Calculated properties

compound, symmetry, system, theory, remark, yttrium-89 principal hyperfine coupling closest to zero [MHz], ⁸⁹Y principal hyperfine coupling constant (intermediate in magnitude) [MHz], largest-magnitude principal component of A(⁸⁹Y) [MHz]
cubic yttrium sesquioxide, Ia3̄, "Y-site Hf adjacent to Y-site Ca (HfY–CaY), charge -1, spin 1/2, on the Y site with 6 O at a mean 2.28 Å and the Y site with 6 O at a mean 2.28 Å, about C1 symmetry, nucleus: Y with 6 O at 2.24 to 2.38 Å, 3.79 Å from the atom with the most spin", DFT-HSE06, "hardly checked against measurements for such a metal; the orbital term is left out, and may be large; the isotropic part lacks core polarization", -17.9, -18.9, -26.3